Calculated properties

ordered Mg0.75Cd0.25, (111) film, thickness ~8 Å, Hg replacing the outermost Cd atoms; PBE+D3 (remark: doubtful); DOS near E_F (about ±0.2 eV) 0.565 states/eV per atom
Hf2TiN3 in Immm, (001) surface, 9.4 Å film; PBEsol; DOS near E_F (about ±0.2 eV) 0.527 states/eV per atom
C6Ti5V(010) surface in C2/m, No. 12, 4.5 Å thick film; PBEsol; DOS near E_F (about ±0.2 eV) 0.499 states/eV per atom
AuLiSn(10-10) surface in P63/mmc, No. 194, 12.3 Å thick film; PBE; DOS near E_F (about ±0.2 eV) 0.323 states/eV per atom
CoGePdSi(110) surface in P4mm, No. 99, 7.0 Å thick film; PBE; DOS near E_F (about ±0.2 eV) 0.673 states/eV per atom
ordered W0.5Mo0.5(010) surface in Cmmm, No. 65, 6.7 Å thick film; PBEsol; DOS near E_F (about ±0.2 eV) 0.885 states/eV per atom
Ni2Pt(100) surface in I4/mmm, No. 139, 6.6 Å thick film; LDA (remark: doubtful: the cell's symmetry or starting geometry may have kept it from a lower structure); DOS near E_F (about ±0.2 eV) 1.888 states/eV per atom; spin polarization P close to the Fermi level -58.71 %; maximum local spin moment 0.782 μ_B
PdNiGeSi in Pmn21, (100) surface, 10.1 Å film; PBE; DOS near E_F (about ±0.2 eV) 0.393 states/eV per atom
Nb2WVO8 in Cmm2, (010) surface, 6.8 Å film; r2SCAN (remark: not the ground state); DOS near E_F (about ±0.2 eV) 0.311 states/eV per atom; spin polarization P close to the Fermi level -67.66 %; maximum local spin moment 1.496 μ_B
ThB6 in Pm-3m; r2SCAN; DOS near E_F (about ±0.2 eV) 0.217 states/eV per atom
δ-Ni2Si(010) surface, 5.6 Å thick film; PBEsol; DOS near E_F (about ±0.2 eV) 0.601 states/eV per atom
FeB-type SiTi in Pnma, No. 62; r2SCAN; DOS near E_F (about ±0.2 eV) 0.274 states/eV per atom
In in R-3m; RPBE; DOS near E_F (about ±0.2 eV) 0.420 states/eV per atom; average Fermi velocity 14.67 10⁵ m/s
CuPt(110) surface in P4mm, No. 99, 3.9 Å thick film; LDA (remark: doubtful); DOS near E_F (about ±0.2 eV) 1.002 states/eV per atom
HfTa3 in Cmmm, No. 65; LDA; DOS near E_F (about ±0.2 eV) 1.481 states/eV per atom
CuIr2 in I4/mcm, No. 140; RPBE; DOS near E_F (about ±0.2 eV) 1.361 states/eV per atom
Heusler TiFe2Sn in Fm-3m, (110) surface, 6.3 Å film; PBEsol (remark: doubtful); DOS near E_F (about ±0.2 eV) 1.394 states/eV per atom
NiPdSi2(010) surface in P21/m, No. 11, 3.4 Å thick film; r2SCAN; DOS near E_F (about ±0.2 eV) 0.466 states/eV per atom
CuSn4(110) surface in Ccce, No. 68, 8.3 Å thick film; WC (remark: doubtful); DOS near E_F (about ±0.2 eV) 0.418 states/eV per atom
TiNbAl6 in C2/m; PBE; DOS near E_F (about ±0.2 eV) 0.334 states/eV per atom
L12 TiZn3(111) surface in Pm-3m, No. 221, 8.9 Å thick film; optB86b-vdW; DOS near E_F (about ±0.2 eV) 0.875 states/eV per atom
CN4Zr5(100) surface in C2/m, No. 12, 14.0 Å thick film; WC; DOS near E_F (about ±0.2 eV) 0.315 states/eV per atom
AgAl(11-20) surface in R-3m, No. 166, 10.2 Å thick film; WC; DOS near E_F (about ±0.2 eV) 0.403 states/eV per atom
Ag2CdLi(110) surface in Fm-3m, No. 225, 4.7 Å thick film; PBE+D3 (remark: doubtful); DOS near E_F (about ±0.2 eV) 0.382 states/eV per atom
Nb2PdS6 in C2/m, No. 12; r²SCAN+rVV10; DOS near E_F (about ±0.2 eV) 0.134 states/eV per atom
InGaPSb in P3m1; PBE; DOS near E_F (about ±0.2 eV) 0.164 states/eV per atom; average Fermi velocity 3.603 10⁵ m/s
Ag5In3(11-20) surface in P-3m1, No. 164, 7.8 Å thick film; LDA; DOS near E_F (about ±0.2 eV) 0.316 states/eV per atom
AlB2-type B2Sc(11-20) surface, 7.8 Å thick film; AM05 (remark: doubtful); DOS near E_F (about ±0.2 eV) 0.346 states/eV per atom
ordered Si0.5Ge0.25Sn0.25(010) surface in Cm, No. 8, 5.1 Å thick film; revPBE; DOS near E_F (about ±0.2 eV) 0.455 states/eV per atom
HfN3TiZr(010) surface in Imm2, No. 44, 4.5 Å thick film; PBE; DOS near E_F (about ±0.2 eV) 0.563 states/eV per atom
LaScTe, (100) film, around 9 Å in thickness, indices relative to the ordered structure's axes, outermost Sc exchanged for Nb; PBE; DOS near E_F (about ±0.2 eV) 1.165 states/eV per atom
RbSn3, (0001) film, with a thickness of about 8 Å; PBEsol; DOS near E_F (about ±0.2 eV) 0.402 states/eV per atom